Relaxed structures from a DFT study of these cases:
- a 2-atom Nb cluster on β-Si3N4(10-10) with 4.5 NH2 and 4.5 NH per nm²
- a single Nb adatom on β-Si3N4(10-10) with 4.5 NH2 and 4.5 NH per nm²
- a 3-atom Nb cluster on β-Si3N4(10-10) with 4.5 NH2 and 4.5 NH per nm²
- a 4-atom Nb cluster on β-Si3N4(10-10) with 4.5 NH2 and 4.5 NH per nm²
- a 5-atom Nb cluster on β-Si3N4(10-10) with 4.5 NH2 and 4.5 NH per nm²
- a 6-atom Nb cluster on β-Si3N4(10-10) with 4.5 NH2 and 4.5 NH per nm²

They can include metastable forms and reference structures, such as a clean host or a free molecule. Learned potentials proposed many of the starting structures, and made any amorphous part.

A slab (H30N54Nb4Si36), relaxed in r2SCAN+rVV10 with the first 48 atoms held:
124
Lattice="11.5584 0 0 -1.5723 11.451 0 0 0 27.6" pbc="T T F"
H 10.956 0.417 2
H 8.768 2.326 2
H 6.58 4.234 2
H 4.391 6.142 2
H 2.203 8.051 2
H 0.014 9.96 2
H 4.838 0.961 3.159
H 2.649 2.87 3.159
H 0.461 4.778 3.159
H 9.831 6.686 3.159
H 7.642 8.595 3.159
H 5.454 10.504 3.159
Si 10.872 0.317 3.477
Si 8.683 2.225 3.477
Si 6.495 4.134 3.477
Si 4.306 6.042 3.477
Si 2.118 7.951 3.477
Si -0.071 9.859 3.477
N 5.232 0.477 3.956
N 9.247 0.663 3.975
N 3.044 2.386 3.956
N 7.058 2.571 3.975
N 0.855 4.294 3.956
N 4.87 4.48 3.975
N 10.225 6.203 3.956
N 2.681 6.388 3.975
N 8.037 8.111 3.956
N 0.493 8.297 3.975
N 5.848 10.02 3.956
N 9.863 10.205 3.975
N 0.355 1.511 4.179
N 9.725 3.42 4.179
N 7.536 5.328 4.179
N 5.348 7.237 4.179
N 3.159 9.145 4.179
N 0.971 11.054 4.179
Si 1.998 1.186 4.629
Si -0.19 3.095 4.629
Si 9.18 5.004 4.629
Si 6.991 6.912 4.629
Si 4.803 8.82 4.629
Si 2.614 10.729 4.629
Si 6.138 1.516 4.997
Si 3.95 3.425 4.997
Si 1.761 5.333 4.997
Si -0.427 7.242 4.997
Si 8.943 9.15 4.997
Si 6.754 11.059 4.997
N 5.059 2.501 5.949
N 2.879 4.412 5.936
N 0.707 6.336 5.907
N 10.05 8.228 5.93
N 7.254 0.593 5.952
N 7.872 10.144 5.957
N 2.108 1.266 6.373
N -0.064 3.203 6.37
N 9.302 5.125 6.365
N 7.093 7.006 6.36
N 4.891 8.899 6.361
N 2.706 10.799 6.365
Si 3.223 0.337 7.326
Si 1.043 2.278 7.313
Si 10.454 4.242 7.347
Si 8.231 6.096 7.316
Si 6.028 7.994 7.31
Si 3.827 9.882 7.322
Si 3.021 4.568 7.649
Si 0.821 6.442 7.629
Si 10.185 8.375 7.64
Si 7.38 0.726 7.677
Si 5.19 2.637 7.671
Si 7.997 10.282 7.684
N 0.275 8.048 8.029
N 6.821 2.3 8.144
N 4.643 4.217 8.146
N 2.485 6.146 8.08
N 9.018 0.404 8.2
N 9.638 9.942 8.155
N 4.12 1.441 8.302
N 9.491 3.15 8.329
N 1.987 3.338 8.342
N -0.169 5.269 8.301
N 9.152 7.173 8.306
N 6.958 9.062 8.286
N 4.75 10.971 8.283
N 0.16 1.239 8.399
N 7.315 5.073 8.385
N 5.152 6.987 8.416
N 2.946 8.875 8.434
N 0.772 10.776 8.447
Si 7.876 3.502 8.824
Si 10.09 1.62 8.852
H 2.576 2.739 8.923
Si 5.685 5.4 8.87
Si 3.507 7.288 8.884
Si 1.29 9.168 8.868
Si -0.876 11.111 8.875
H 8.661 7.449 9.15
H 4.337 1.104 9.23
H 6.743 9.064 9.273
H 4.757 10.783 9.275
Nb 0.799 4.494 10.189
Nb -0.568 6.467 10.392
H 9.413 5.469 10.458
N 0.987 8.704 10.53
N 10.043 1.602 10.624
N 7.798 3.329 10.571
N 5.615 5.135 10.573
N 3.333 7.088 10.569
N -1.083 10.951 10.578
H 10.798 0.99 10.942
H 7.502 2.402 10.862
H 7.048 3.954 10.898
H 9.195 1.196 11.013
H 4.704 4.901 10.956
H 2.693 6.373 10.955
H 1.819 8.304 10.972
H 10.098 10.098 10.969
H 0.568 9.392 11.137
Nb 10.102 3.907 11.248
H 6.053 5.832 11.164
H 4.099 7.273 11.197
H -0.458 11.418 11.222
Nb 0.106 5.258 12.596

A slab (H30N54Nb4Si36), relaxed in PBEsol with the first 48 atoms held:
124
Lattice="11.5584 0 0 -1.5723 11.451 0 0 0 27.6" pbc="T T F"
H 10.956 0.417 2
H 8.768 2.326 2
H 6.58 4.234 2
H 4.391 6.142 2
H 2.203 8.051 2
H 0.014 9.96 2
H 4.838 0.961 3.159
H 2.649 2.87 3.159
H 0.461 4.778 3.159
H 9.831 6.686 3.159
H 7.642 8.595 3.159
H 5.454 10.504 3.159
Si 10.872 0.317 3.477
Si 8.683 2.225 3.477
Si 6.495 4.134 3.477
Si 4.306 6.042 3.477
Si 2.118 7.951 3.477
Si -0.071 9.859 3.477
N 5.232 0.477 3.956
N 9.247 0.663 3.975
N 3.044 2.386 3.956
N 7.058 2.571 3.975
N 0.855 4.294 3.956
N 4.87 4.48 3.975
N 10.225 6.203 3.956
N 2.681 6.388 3.975
N 8.037 8.111 3.956
N 0.493 8.297 3.975
N 5.848 10.02 3.956
N 9.863 10.205 3.975
N 0.355 1.511 4.179
N 9.725 3.42 4.179
N 7.536 5.328 4.179
N 5.348 7.237 4.179
N 3.159 9.145 4.179
N 0.971 11.054 4.179
Si 1.998 1.186 4.629
Si -0.19 3.095 4.629
Si 9.18 5.004 4.629
Si 6.991 6.912 4.629
Si 4.803 8.82 4.629
Si 2.614 10.729 4.629
Si 6.138 1.516 4.997
Si 3.95 3.425 4.997
Si 1.761 5.333 4.997
Si -0.427 7.242 4.997
Si 8.943 9.15 4.997
Si 6.754 11.059 4.997
N 7.246 0.587 5.95
N 5.068 2.515 5.935
N 2.877 4.413 5.963
N 0.691 6.327 5.956
N 10.06 8.242 5.954
N 7.875 10.144 5.955
N 2.103 1.281 6.361
N -0.083 3.181 6.363
N 9.3 5.092 6.363
N 7.121 7.006 6.36
N 4.933 8.927 6.367
N 2.743 10.834 6.369
Si 3.217 0.364 7.307
Si 1.039 2.275 7.327
Si 10.411 4.171 7.328
Si 8.229 6.076 7.324
Si 6.044 7.981 7.313
Si 3.843 9.896 7.319
Si 7.38 0.73 7.677
Si 5.199 2.646 7.657
Si 3.003 4.522 7.706
Si 0.815 6.439 7.693
Si 10.182 8.36 7.687
Si 8.009 10.273 7.685
N 9.009 0.392 8.149
N 6.834 2.304 8.1
N 4.65 4.197 8.183
N 2.45 6.099 8.192
N 0.254 8.018 8.167
N 9.633 9.937 8.203
N 4.208 1.377 8.321
N 1.982 3.295 8.326
N -0.237 5.236 8.331
N 9.121 7.162 8.324
N 6.92 9.085 8.325
N 0.736 10.749 8.328
N 0.122 1.245 8.39
N 9.509 3.155 8.42
N 7.333 5.048 8.397
N 5.139 6.955 8.369
N 2.935 8.851 8.358
N 4.79 10.929 8.407
H 4.87 0.681 8.794
H 5.495 10.246 8.8
Si 10.046 1.575 8.88
Si 7.857 3.469 8.887
Si 5.696 5.4 8.896
Si 3.507 7.296 8.873
Si 1.317 9.213 8.852
Si -0.854 11.148 8.868
H 0.098 4.799 9.192
H 9.467 6.713 9.174
H 7.225 8.671 9.209
H 2.145 2.938 9.292
N 7.517 3.236 10.546
N 9.927 1.277 10.583
N 5.464 5.358 10.605
N 3.324 7.275 10.594
N 1.225 9.007 10.607
N -0.903 11.155 10.636
Nb 4.295 1.46 10.712
H 7.1 2.316 10.834
H 1.853 8.164 10.79
H 11.3 0.165 10.859
H 8.996 0.965 10.901
H 0.281 8.732 10.905
Nb 4.285 11.246 10.88
H 5.906 4.527 11.02
H 3.629 6.387 11.014
H 3.834 8.064 11.041
H 5.805 6.188 11.098
H -0.914 10.229 11.084
H 10.27 2.012 11.208
H 8.076 3.65 11.291
Nb 2.24 0.851 11.836
Nb 2.221 10.626 11.911

A slab (H30N54Nb4Si36), relaxed in rev-vdW-DF2 with the first 48 atoms held:
124
Lattice="11.5584 0 0 -1.5723 11.451 0 0 0 27.6" pbc="T T F"
H 10.956 0.417 2
H 8.768 2.326 2
H 6.58 4.234 2
H 4.391 6.142 2
H 2.203 8.051 2
H 0.014 9.96 2
H 4.838 0.961 3.159
H 2.649 2.87 3.159
H 0.461 4.778 3.159
H 9.831 6.686 3.159
H 7.642 8.595 3.159
H 5.454 10.504 3.159
Si 10.872 0.317 3.477
Si 8.683 2.225 3.477
Si 6.495 4.134 3.477
Si 4.306 6.042 3.477
Si 2.118 7.951 3.477
Si -0.071 9.859 3.477
N 5.232 0.477 3.956
N 9.247 0.663 3.975
N 3.044 2.386 3.956
N 7.058 2.571 3.975
N 0.855 4.294 3.956
N 4.87 4.48 3.975
N 10.225 6.203 3.956
N 2.681 6.388 3.975
N 8.037 8.111 3.956
N 0.493 8.297 3.975
N 5.848 10.02 3.956
N 9.863 10.205 3.975
N 0.355 1.511 4.179
N 9.725 3.42 4.179
N 7.536 5.328 4.179
N 5.348 7.237 4.179
N 3.159 9.145 4.179
N 0.971 11.054 4.179
Si 1.998 1.186 4.629
Si -0.19 3.095 4.629
Si 9.18 5.004 4.629
Si 6.991 6.912 4.629
Si 4.803 8.82 4.629
Si 2.614 10.729 4.629
Si 6.138 1.516 4.997
Si 3.95 3.425 4.997
Si 1.761 5.333 4.997
Si -0.427 7.242 4.997
Si 8.943 9.15 4.997
Si 6.754 11.059 4.997
N 5.067 2.513 5.943
N 7.247 0.59 5.95
N 2.877 4.413 5.964
N 0.689 6.324 5.961
N 10.058 8.237 5.959
N 7.871 10.14 5.96
N 2.104 1.28 6.368
N -0.085 3.18 6.365
N 9.297 5.092 6.364
N 7.11 7 6.364
N 4.921 8.915 6.371
N 2.738 10.832 6.376
Si 3.22 0.369 7.323
Si 1.04 2.278 7.335
Si 10.412 4.175 7.333
Si 8.227 6.077 7.33
Si 6.041 7.982 7.325
Si 3.843 9.894 7.328
Si 7.388 0.736 7.678
Si 5.205 2.655 7.669
Si 3.011 4.533 7.708
Si 0.822 6.447 7.7
Si 10.189 8.365 7.693
Si 8.009 10.274 7.693
N 6.841 2.311 8.116
N 9.016 0.399 8.155
N 4.66 4.211 8.187
N 2.46 6.111 8.192
N 0.266 8.03 8.173
N 9.64 9.945 8.203
N 4.212 1.385 8.347
N 1.994 3.3 8.322
N -0.228 5.239 8.327
N 9.126 7.166 8.319
N 6.927 9.083 8.327
N 0.128 1.256 8.416
N 9.516 3.164 8.433
N 7.338 5.058 8.417
N 5.143 6.968 8.405
N 2.946 8.868 8.405
N 0.744 10.765 8.365
N 4.78 10.949 8.392
H 4.877 0.697 8.797
Si 10.048 1.583 8.896
Si 7.866 3.479 8.902
Si 5.702 5.409 8.924
Si 3.508 7.3 8.901
Si 1.319 9.222 8.88
H 5.422 10.303 8.898
Si -0.856 11.153 8.885
H 9.353 6.803 9.245
H 7.168 8.717 9.25
H 2.103 2.999 9.309
H 0.007 4.874 9.251
N 9.904 1.285 10.6
N 7.549 3.258 10.571
N 5.477 5.351 10.636
N 3.295 7.241 10.621
N 1.193 9.024 10.644
N -0.935 11.137 10.656
Nb 4.239 1.495 10.796
H 1.799 8.184 10.842
H 11.269 0.129 10.882
H 8.982 0.959 10.917
H 7.134 2.356 10.885
H 0.244 8.742 10.92
H 3.513 6.331 11.039
H 5.949 4.549 11.064
H 5.739 6.201 11.139
H 3.818 7.982 11.117
H -0.945 10.21 11.097
Nb 4.243 11.278 11.057
H 10.245 2.009 11.238
H 8.131 3.674 11.297
Nb 2.158 0.911 11.885
Nb 2.16 10.658 12.019

A slab (H30N54Nb4Si36), relaxed in PBEsol with the first 48 atoms held:
124
Lattice="11.5584 0 0 -1.5723 11.451 0 0 0 27.6" pbc="T T F"
H 10.956 0.417 2
H 8.768 2.326 2
H 6.58 4.234 2
H 4.391 6.142 2
H 2.203 8.051 2
H 0.014 9.96 2
H 4.838 0.961 3.159
H 2.649 2.87 3.159
H 0.461 4.778 3.159
H 9.831 6.686 3.159
H 7.642 8.595 3.159
H 5.454 10.504 3.159
Si 10.872 0.317 3.477
Si 8.683 2.225 3.477
Si 6.495 4.134 3.477
Si 4.306 6.042 3.477
Si 2.118 7.951 3.477
Si -0.071 9.859 3.477
N 5.232 0.477 3.956
N 9.247 0.663 3.975
N 3.044 2.386 3.956
N 7.058 2.571 3.975
N 0.855 4.294 3.956
N 4.87 4.48 3.975
N 10.225 6.203 3.956
N 2.681 6.388 3.975
N 8.037 8.111 3.956
N 0.493 8.297 3.975
N 5.848 10.02 3.956
N 9.863 10.205 3.975
N 0.355 1.511 4.179
N 9.725 3.42 4.179
N 7.536 5.328 4.179
N 5.348 7.237 4.179
N 3.159 9.145 4.179
N 0.971 11.054 4.179
Si 1.998 1.186 4.629
Si -0.19 3.095 4.629
Si 9.18 5.004 4.629
Si 6.991 6.912 4.629
Si 4.803 8.82 4.629
Si 2.614 10.729 4.629
Si 6.138 1.516 4.997
Si 3.95 3.425 4.997
Si 1.761 5.333 4.997
Si -0.427 7.242 4.997
Si 8.943 9.15 4.997
Si 6.754 11.059 4.997
N 7.252 0.589 5.935
N 5.075 2.52 5.942
N 2.877 4.416 5.954
N 0.688 6.326 5.953
N 10.062 8.244 5.963
N 7.877 10.144 5.959
N 2.087 1.27 6.356
N -0.096 3.176 6.368
N 9.285 5.082 6.373
N 7.111 6.993 6.371
N 4.935 8.925 6.367
N 2.748 10.835 6.359
Si 3.227 0.362 7.3
Si 1.038 2.271 7.328
Si 10.402 4.165 7.338
Si 8.232 6.081 7.338
Si 6.042 7.989 7.32
Si 3.848 9.909 7.313
Si 7.395 0.727 7.65
Si 5.192 2.632 7.68
Si 2.995 4.528 7.689
Si 0.802 6.439 7.688
Si 10.189 8.374 7.704
Si 8.02 10.272 7.693
N 9.015 0.391 8.147
N 6.854 2.3 8.075
N 4.646 4.218 8.174
N 2.439 6.103 8.179
N 0.263 8.014 8.18
N 9.643 9.95 8.233
N 4.18 1.392 8.279
N 1.956 3.325 8.322
N -0.246 5.235 8.342
N 9.133 7.161 8.336
N 6.938 9.073 8.336
N 0.75 10.767 8.342
N 0.123 1.258 8.406
N 5.127 6.965 8.386
N 2.944 8.87 8.365
N 4.795 10.949 8.367
N 9.507 3.158 8.459
N 7.343 5.059 8.451
Si 10.049 1.566 8.893
Si 7.845 3.455 8.892
Si 5.7 5.403 8.892
Si 3.484 7.303 8.853
Si 1.308 9.218 8.872
H 5.447 10.306 8.864
Si -0.838 11.169 8.915
H 0.187 4.726 9.119
H 9.522 6.686 9.155
H 7.318 8.603 9.162
H 3.751 1.722 9.319
H 2.2 3.012 9.295
Nb 5.223 0.614 10.255
N 9.908 1.265 10.591
N 7.409 3.209 10.559
N 5.523 5.292 10.642
N 3.377 7.123 10.578
N 1.078 9.149 10.581
N -0.717 11.271 10.658
H 9.028 0.847 10.912
H 7.182 2.221 10.864
H 4.797 5.992 10.921
H 11.52 0.178 11.038
H 2.637 6.533 10.959
H 1.113 8.232 11.023
Nb 4.883 3.003 11.085
H 6.392 5.493 11.143
H 1.687 9.832 11.085
H -0.451 10.355 11.054
H 10.192 2.003 11.236
H 3.52 7.954 11.155
Nb 2.992 1.122 11.31
H 7.936 3.676 11.301
Nb 5.034 1.174 12.781

A slab (H30N54Nb4Si36), relaxed in rev-vdW-DF2 with the first 48 atoms held:
124
Lattice="11.5584 0 0 -1.5723 11.451 0 0 0 27.6" pbc="T T F"
H 10.956 0.417 2
H 8.768 2.326 2
H 6.58 4.234 2
H 4.391 6.142 2
H 2.203 8.051 2
H 0.014 9.96 2
H 4.838 0.961 3.159
H 2.649 2.87 3.159
H 0.461 4.778 3.159
H 9.831 6.686 3.159
H 7.642 8.595 3.159
H 5.454 10.504 3.159
Si 10.872 0.317 3.477
Si 8.683 2.225 3.477
Si 6.495 4.134 3.477
Si 4.306 6.042 3.477
Si 2.118 7.951 3.477
Si -0.071 9.859 3.477
N 5.232 0.477 3.956
N 9.247 0.663 3.975
N 3.044 2.386 3.956
N 7.058 2.571 3.975
N 0.855 4.294 3.956
N 4.87 4.48 3.975
N 10.225 6.203 3.956
N 2.681 6.388 3.975
N 8.037 8.111 3.956
N 0.493 8.297 3.975
N 5.848 10.02 3.956
N 9.863 10.205 3.975
N 0.355 1.511 4.179
N 9.725 3.42 4.179
N 7.536 5.328 4.179
N 5.348 7.237 4.179
N 3.159 9.145 4.179
N 0.971 11.054 4.179
Si 1.998 1.186 4.629
Si -0.19 3.095 4.629
Si 9.18 5.004 4.629
Si 6.991 6.912 4.629
Si 4.803 8.82 4.629
Si 2.614 10.729 4.629
Si 6.138 1.516 4.997
Si 3.95 3.425 4.997
Si 1.761 5.333 4.997
Si -0.427 7.242 4.997
Si 8.943 9.15 4.997
Si 6.754 11.059 4.997
N 7.252 0.592 5.939
N 5.073 2.516 5.95
N 2.878 4.415 5.959
N 0.684 6.32 5.957
N 10.06 8.241 5.966
N 7.875 10.141 5.963
N 2.081 1.266 6.362
N -0.099 3.173 6.37
N 9.284 5.082 6.375
N 7.106 6.993 6.373
N 4.929 8.924 6.37
N 2.747 10.841 6.367
Si 3.221 0.36 7.309
Si 1.034 2.272 7.338
Si 10.406 4.169 7.344
Si 8.236 6.088 7.341
Si 6.044 7.996 7.328
Si 3.85 9.913 7.324
Si 7.403 0.74 7.655
Si 5.199 2.652 7.688
Si 3.006 4.542 7.696
Si 0.812 6.45 7.691
Si 10.199 8.387 7.707
Si 8.027 10.281 7.699
N 9.025 0.406 8.148
N 6.859 2.315 8.09
N 4.659 4.236 8.188
N 2.452 6.119 8.177
N 0.276 8.029 8.173
N 9.654 9.964 8.236
N 4.168 1.413 8.295
N 1.972 3.327 8.317
N -0.239 5.247 8.33
N 9.132 7.181 8.326
N 6.939 9.087 8.335
N 0.133 1.271 8.443
N 5.135 6.983 8.411
N 2.955 8.887 8.4
N 0.762 10.781 8.382
N 4.788 10.972 8.367
N 9.519 3.168 8.477
N 7.354 5.075 8.47
Si 10.052 1.574 8.919
Si 7.86 3.472 8.905
Si 5.712 5.423 8.914
Si 3.49 7.313 8.88
Si 1.313 9.223 8.896
H 5.403 10.352 8.923
Si -0.834 11.175 8.951
H 3.692 1.722 9.227
H 0.03 4.862 9.236
H 9.382 6.813 9.244
H 7.234 8.678 9.223
H 2.095 3.095 9.322
Nb 5.238 0.622 10.322
N 9.869 1.262 10.611
N 7.456 3.228 10.586
N 3.358 7.102 10.599
N 1.052 9.089 10.599
N 5.578 5.317 10.672
N -0.73 11.255 10.695
H 9.004 0.814 10.932
H 7.338 2.236 10.893
H 4.848 5.987 10.981
H 2.626 6.489 10.958
H 0.998 8.152 10.993
H 11.521 0.159 11.093
H 6.455 5.545 11.148
H -0.471 10.347 11.099
Nb 4.958 3.003 11.214
H 3.49 7.913 11.205
H 1.658 9.699 11.175
H 10.168 1.969 11.283
H 7.998 3.725 11.299
Nb 3.068 1.147 11.501
Nb 5.191 1.119 12.869

A slab (H30N54Nb5Si36, net moment 1 μB), relaxed in r2SCAN+rVV10 with the first 48 atoms held:
125
Lattice="11.5584 0 0 -1.5723 11.451 0 0 0 27.6" pbc="T T F"
H 10.956 0.417 2
H 8.768 2.326 2
H 6.58 4.234 2
H 4.391 6.142 2
H 2.203 8.051 2
H 0.014 9.96 2
H 4.838 0.961 3.159
H 2.649 2.87 3.159
H 0.461 4.778 3.159
H 9.831 6.686 3.159
H 7.642 8.595 3.159
H 5.454 10.504 3.159
Si 10.872 0.317 3.477
Si 8.683 2.225 3.477
Si 6.495 4.134 3.477
Si 4.306 6.042 3.477
Si 2.118 7.951 3.477
Si -0.071 9.859 3.477
N 5.232 0.477 3.956
N 9.247 0.663 3.975
N 3.044 2.386 3.956
N 7.058 2.571 3.975
N 0.855 4.294 3.956
N 4.87 4.48 3.975
N 10.225 6.203 3.956
N 2.681 6.388 3.975
N 8.037 8.111 3.956
N 0.493 8.297 3.975
N 5.848 10.02 3.956
N 9.863 10.205 3.975
N 0.355 1.511 4.179
N 9.725 3.42 4.179
N 7.536 5.328 4.179
N 5.348 7.237 4.179
N 3.159 9.145 4.179
N 0.971 11.054 4.179
Si 1.998 1.186 4.629
Si -0.19 3.095 4.629
Si 9.18 5.004 4.629
Si 6.991 6.912 4.629
Si 4.803 8.82 4.629
Si 2.614 10.729 4.629
Si 6.138 1.516 4.997
Si 3.95 3.425 4.997
Si 1.761 5.333 4.997
Si -0.427 7.242 4.997
Si 8.943 9.15 4.997
Si 6.754 11.059 4.997
N 7.251 0.592 5.943
N 0.684 6.318 5.942
N 10.064 8.238 5.929
N 7.876 10.143 5.931
N 5.066 2.51 5.953
N 2.881 4.416 5.952
N 2.101 1.271 6.361
N -0.081 3.183 6.36
N 9.291 5.102 6.361
N 7.12 7.029 6.366
N 4.912 8.913 6.359
N 2.717 10.818 6.36
Si 3.236 0.369 7.318
Si 1.05 2.277 7.319
Si 10.422 4.188 7.314
Si 8.238 6.106 7.32
Si 6.048 8.012 7.318
Si 3.853 9.914 7.314
Si 10.224 8.365 7.633
Si 7.989 10.308 7.637
Si 7.387 0.743 7.665
Si 5.205 2.657 7.682
Si 3.02 4.563 7.681
Si 0.83 6.465 7.662
N 9.037 0.426 8.11
N 6.851 2.319 8.137
N 2.464 6.148 8.132
N 0.292 8.057 8.105
N 9.628 9.933 8.117
N 4.665 4.243 8.175
N 4.159 1.442 8.283
N 1.968 3.355 8.283
N -0.233 5.278 8.276
N 9.156 7.197 8.305
N 6.993 9.078 8.297
N 4.79 10.973 8.278
N 0.152 1.252 8.413
N 9.535 3.175 8.409
N 7.347 5.075 8.389
N 5.143 6.997 8.39
N 2.966 8.905 8.413
N 0.765 10.796 8.413
Si -0.873 11.127 8.849
Si 10.06 1.595 8.873
Si 7.887 3.502 8.867
Si 5.726 5.442 8.873
Si 3.51 7.317 8.867
Si 1.327 9.21 8.873
H 9.5 6.758 9.174
H 6.572 9.284 9.225
H 4.196 1.238 9.272
H 2.002 3.153 9.271
H -0.243 5.119 9.276
H 4.791 10.806 9.279
Nb 8.725 8.87 10.282
N 9.853 1.377 10.55
N -1.189 10.754 10.534
N 7.606 3.375 10.562
N 5.699 5.4 10.628
N 3.424 7.005 10.56
N 1.147 8.972 10.55
H 9.415 0.541 10.939
H 7.758 2.449 10.94
H 6.03 4.481 10.936
H 4.742 5.59 10.941
H 2.487 7.014 10.939
H 0.378 8.426 10.942
H 11.479 0.052 11.039
H -0.377 10.408 11.037
H 8.116 4.05 11.133
H 4.022 7.596 11.139
H 10.075 2.075 11.242
H 1.831 9.252 11.235
Nb 7.081 6.993 11.755
Nb 6.659 9.402 11.847
Nb 9.529 6.902 11.851
Nb 8.634 8.766 13.013

A slab (H30N54Nb5Si36, net moment 1 μB), relaxed in r2SCAN+rVV10 with the first 48 atoms held:
125
Lattice="11.5584 0 0 -1.5723 11.451 0 0 0 27.6" pbc="T T F"
H 10.956 0.417 2
H 8.768 2.326 2
H 6.58 4.234 2
H 4.391 6.142 2
H 2.203 8.051 2
H 0.014 9.96 2
H 4.838 0.961 3.159
H 2.649 2.87 3.159
H 0.461 4.778 3.159
H 9.831 6.686 3.159
H 7.642 8.595 3.159
H 5.454 10.504 3.159
Si 10.872 0.317 3.477
Si 8.683 2.225 3.477
Si 6.495 4.134 3.477
Si 4.306 6.042 3.477
Si 2.118 7.951 3.477
Si -0.071 9.859 3.477
N 5.232 0.477 3.956
N 9.247 0.663 3.975
N 3.044 2.386 3.956
N 7.058 2.571 3.975
N 0.855 4.294 3.956
N 4.87 4.48 3.975
N 10.225 6.203 3.956
N 2.681 6.388 3.975
N 8.037 8.111 3.956
N 0.493 8.297 3.975
N 5.848 10.02 3.956
N 9.863 10.205 3.975
N 0.355 1.511 4.179
N 9.725 3.42 4.179
N 7.536 5.328 4.179
N 5.348 7.237 4.179
N 3.159 9.145 4.179
N 0.971 11.054 4.179
Si 1.998 1.186 4.629
Si -0.19 3.095 4.629
Si 9.18 5.004 4.629
Si 6.991 6.912 4.629
Si 4.803 8.82 4.629
Si 2.614 10.729 4.629
Si 6.138 1.516 4.997
Si 3.95 3.425 4.997
Si 1.761 5.333 4.997
Si -0.427 7.242 4.997
Si 8.943 9.15 4.997
Si 6.754 11.059 4.997
N 5.063 2.504 5.946
N 0.701 6.334 5.936
N 10.058 8.231 5.942
N 7.26 0.604 5.956
N 2.87 4.412 5.953
N 7.872 10.151 5.952
N 9.28 5.089 6.346
N 2.108 1.265 6.359
N -0.078 3.172 6.357
N 7.109 7.006 6.356
N 4.919 8.91 6.358
N 2.726 10.813 6.357
Si 3.238 0.346 7.314
Si 1.049 2.265 7.287
Si 10.407 4.182 7.291
Si 8.232 6.092 7.309
Si 6.046 7.997 7.312
Si 3.854 9.9 7.312
Si 7.383 0.736 7.689
Si 5.191 2.64 7.67
Si 2.995 4.559 7.681
Si 0.815 6.461 7.664
Si 10.191 8.361 7.667
Si 8.003 10.277 7.682
N 4.628 4.216 8.141
N 0.272 8.035 8.142
N 9.651 9.949 8.119
N 9.033 0.41 8.193
N 6.82 2.312 8.159
N -0.209 5.233 8.227
N 2.454 6.128 8.162
N 4.127 1.447 8.278
N 9.5 3.154 8.344
N 9.152 7.154 8.294
N 6.959 9.068 8.29
N 4.763 10.978 8.284
N 0.184 1.267 8.43
N 1.957 3.314 8.358
N 7.332 5.064 8.376
N 5.147 6.96 8.38
N 2.95 8.873 8.381
N 0.772 10.789 8.404
Si 10.08 1.615 8.862
H 2.608 2.707 8.89
Si 7.88 3.489 8.853
Si 5.7 5.38 8.852
Si 3.522 7.312 8.851
Si 1.311 9.212 8.867
Si -0.87 11.105 8.876
H 9.395 6.793 9.21
H 7.124 8.761 9.238
H 4.132 1.278 9.281
H -0.165 5.07 9.254
H 4.807 10.764 9.27
Nb 0.743 3.004 10.427
N 5.566 5.188 10.54
N 10.283 1.709 10.598
N 7.864 3.217 10.553
N 3.403 7.156 10.61
N 1.199 9.034 10.566
N -1.181 10.919 10.555
H -1.222 9.964 10.885
H 10.543 0.808 10.999
H 6.951 3.105 10.973
H 4.849 4.592 10.956
H 4.323 7.036 11.024
H 2.921 7.974 10.989
H 0.722 8.237 10.979
H 9.472 2.104 11.064
H 8.413 3.872 11.108
H 0.958 0.036 11.19
H 6.311 5.413 11.181
H 1.224 9.834 11.181
Nb 2.155 5.25 11.461
Nb -0.149 5.219 11.748
Nb 2.656 2.664 11.943
Nb 0.89 3.55 13.203
